First-principles data

According to r²SCAN, La2AlSn (Amm2, no. 38) has a volume-normalized absorption cross section of a small nanosphere in water (400–700 nm) of 15 μm²/μm³ and a volume-normalized absorption cross section of a small nanosphere in water (700–1350 nm) of 5.1 μm²/μm³.
At the r²SCAN level, Sc2AgZn (Fm-3m, no. 225) shows a L* value of 70, a CIE 1976 a* coordinate of 3, a b* of -2 and a chroma (C*_ab) of 4.
According to r2SCAN+U, LiCrF4 (P21/c, no. 14) has a conduction-band effective mass of 3.00 mₑ.
According to r²SCAN, Sc4InSiN2 (P-6m2, no. 187) has a reflectivity (450 nm) of 45 %, a reflectivity (550 nm) of 52 %, a reflectivity (633 nm) of 53 % and a reflectivity (650 nm) of 54 %.